Computed values

Within dielectric-dependent range-separated hybrid r²SCAN, intralayer Cr interstitial in free-standing monolayer 2H-MoS2 (remark: the same atoms are lower as another defect; such values missed their lab check) is found to have an ε(+1/0) − Ev of 0.74 eV, an Ec − ε(+1/0) of 2.01 eV, an ε(+1/0) − E_vac of -5.92 eV, an ε(0/−1) − Ev of 2.19 eV, an Ec − ε(0/−1) of 0.57 eV and an ε(0/-1) − E_vac of -4.47 eV.

substitutional Mn–Se vacancy complex, with Mn at the W site, in freestanding monolayer 2H-WSe2 was studied in dielectric-dependent range-separated hybrid r²SCAN (remark: such values missed their lab check), where its ε(+1/0) − Ev equals 0.40 eV, its Ec − ε(+1/0) equals 2.18 eV, its ε(+1/0) − E_vac equals -5.37 eV, its ε(0/−1) − Ev equals 1.60 eV, its Ec − ε(0/−1) equals 0.98 eV and its ε(0/-1) − E_vac equals -4.17 eV.

A Ga_Sn-H_i pair in rutile SnO2 (most favourable atomic arrangement for each defect charge) was studied in HSEsol (remark: not checked against measurements), where its ε(+1/0) − Ev equals 0.17 eV, its pressure coefficient of the (+1/0) transition level relative to the valence band maximum equals -7 meV/GPa and its ∂(E_CBM − ε(+1/0))/∂P equals 60 meV/GPa.

Within r²SCAN with HSE06 band edges + a hydrogenic model with r²SCAN's band mass, a Sb_In center in wurtzite InN (P63mc) (remark: an unsure finite-size correction; this method missed its lab check) is found to have an ε(+2/+1) − Ev of 0.66 eV, an Ec − ε(+2/+1) of 0.02 eV, an ε(+1/0) − Ev of 0.67 eV and an Ec − ε(+1/0) of 0.01 eV.

Within HSE06, O at an interstitial site in amorphous In-Ga-Zn oxide (In:Ga:Zn = 2:1:1 at. ratio) (at a site where it rests at charge 0 as a peroxide ion, with O bonded to In at 2.19 Å, In at 2.19 Å, and O bonded to Zn at 1.94 Å, Zn at 2.04 Å) (remark: a learned potential made the glass; not checked against measurements, and a related check on crystals missed; one site in one model) is found to have an ε(0/−2) − Ev of 1.43 eV.

Within HSE06, a Cr_i center in As2Se3 (C2/m) (remark: a lower state may be missing; less sure for a partly filled d or f shell; a charge may not be stable; this method missed its lab check) is found to have an ε(+3/+2) − Ev of 0.21 eV and an Ec − ε(+3/+2) of 0.81 eV.

Within DD-RSH-CAM + a hydrogenic model with r²SCAN's band mass, Bi on Zn's site in ZnInGaO4 (R3m) (remark: spin-orbit coupling matters here, and is left out; the host's gap may be too wide) is found to have an ε(+1/0) − Ev of 4.44 eV and an Ec − ε(+1/0) of 0.03 eV.

Within HSE06, freestanding 1T-ZrS2 monolayer with one Cl adatom (remark: such values missed their lab check) is found to have an ε(+1/−1) − Ev of 0.95 eV, an Ec − ε(+1/−1) of 1.10 eV and an ε(+1/-1) − E_vac of -6.16 eV.

A Ta_Si center in zinc-blende Si0.5Ge0.5 (ordered alloy, total magnetic moment 1 μB for q = 0 and 2 μB for q = -1) was studied in DD-r²SCAN, where its ε(0/−1) − Ev equals 0.57 eV and its Ec − ε(0/−1) equals 0.53 eV.

Within HSE06, a F_O-H_i pair in β-Ga2O3 (C2/m) (most favourable atomic arrangement for each defect charge) (remark: the pair may not be bound; not checked against measurements) is found to have an ε(+2/0) − Ev of 3.85 eV, a pressure coefficient of the (+2/0) transition level relative to the valence band maximum of 9 meV/GPa and a ∂(E_CBM − ε(+2/0))/∂P of 38 meV/GPa.

Within DD-r²SCAN, a Cl_O-Vac_O pair in monoclinic ZrO2 (most favourable atomic arrangement for each defect charge) (remark: its two charges lie on unlike sites or axes; not checked against measurements) is found to have an ε(+2/+1) − Ev of 4.65 eV, a pressure coefficient of the (+2/+1) transition level relative to the valence band maximum of 69 meV/GPa and a ∂(E_CBM − ε(+2/+1))/∂P of -68 meV/GPa.

a vacancy of S in free-standing monolayer MoSSe (Janus 2H) was studied in HSE06 (remark: a charge is only barely stable; such values missed their lab check), where its ε(+1/0) − Ev equals 0.03 eV, its Ec − ε(+1/0) equals 2.08 eV and its ε(+1/0) − E_vac equals -6.04 eV.